According to DFT (r2SCAN), an H atom (neighbours Zn at 1.70 Å (which has 4 O); nearest O at 2.33 and 2.37 Å) with the most spin in its sphere at interstitial H (charge 0; as H on metal; nearest metals Zn at 1.7 Å, Ga at 2.4 Å, Zn at 2.5 Å, Ga at 2.8 Å and In at 3.0 Å) in amorphous InGaZnO<sub>4</sub> quenched at 270 K/ps (remark: a learned potential made the glass; the structure isn't a minimum in HSE06; this form is never the stable one in HSE06) has an isotropic hyperfine coupling a<sub>iso</sub>(¹H) of 908 MHz, a principal hyperfine parameter A<sub>ii</sub> of ¹H (smallest in magnitude) of 905 MHz, a principal ¹H hyperfine coupling constant of intermediate magnitude of 909 MHz and a largest-magnitude eigenvalue of the ¹H hyperfine matrix of 911 MHz.
At the HSE06 on r2SCAN geometries level, an H atom (neighbours Zn at 1.75 Å (which has 5 O); nearest O at 2.28 and 2.49 Å) with the most spin in its sphere at interstitial H (charge 0; as H on metal; nearest metals Zn at 1.7 Å, Zn at 2.3 Å, In at 2.7 Å, Ga at 2.7 Å and Zn at 3.0 Å) in amorphous InGaZnO_x (In/Ga/Zn molar ratio 1/1/2) (remark: a learned potential made the glass; this form is never the stable one in HSE06) shows an isotropic hyperfine coupling a<sub>iso</sub>(¹H) of 1054 MHz, a principal hyperfine parameter A<sub>ii</sub> of ¹H (smallest in magnitude) of 1051 MHz, a principal ¹H hyperfine coupling constant of intermediate magnitude of 1055 MHz and a largest-magnitude eigenvalue of the ¹H hyperfine matrix of 1058 MHz.
At the LAK on r2SCAN geometries level, an H that isn't a hydroxyl's at interstitial H (charge 0; with a neutral H atom or a hole on O) in amorphous form of Ga<sub>2</sub>O<sub>3</sub> (remark: not checked against measurements; a learned potential made the glass; such forms are almost never the stable ones; some sites aren't minima in HSE06; some sites ionize in HSE06) shows a mean value of the isotropic ¹H hyperfine parameter over 7 sites of 1102 MHz, a lowest ¹H A<sub>iso</sub> among 7 sites of 859 MHz, a highest ¹H isotropic hyperfine coupling A<sub>iso</sub> among 7 sites of 1373 MHz, a 1σ width of the distribution of ¹H isotropic hyperfine couplings over 7 sites of 233 MHz, an isotropic ¹H hyperfine coupling (mean over the 3 sites where it's bonded to 1 Ga) of 936 MHz and an isotropic ¹H hyperfine coupling (mean over the 3 sites where it's bonded to no metal) of 1348 MHz.
At the LAK on r2SCAN geometries level, an H atom (neighbours Ga at 1.69 Å (which has 4 O), Ga at 1.82 Å (4 O); nearest O at 2.65 and 2.68 Å) at an O vacancy holding one H (charge 0; as H on metal; the missing O was bonded to 3 Ga; nearest metals Ga at 1.9 Å, Ga at 1.9 Å, Ga at 2.0 Å, Ga at 3.1 Å and Ga at 3.6 Å) in amorphous indium gallium oxide with an atomic In:Ga ratio of 1:5 (remark: not checked against measurements; a learned potential made the glass; this form is never the stable one in HSE06) shows an isotropic hyperfine coupling a<sub>iso</sub>(¹H) of 83.9 MHz, a principal hyperfine parameter A<sub>ii</sub> of ¹H (smallest in magnitude) of 76.5 MHz, a principal ¹H hyperfine coupling constant of intermediate magnitude of 79.1 MHz and a largest-magnitude eigenvalue of the ¹H hyperfine matrix of 96.0 MHz.